Simulation summary

Task: estimate the DFT-PBE result for cubic double perovskite barium yttrium tantalate (remark: without LO-TO splitting).
Answer: highest zone-center phonon 796 cm⁻¹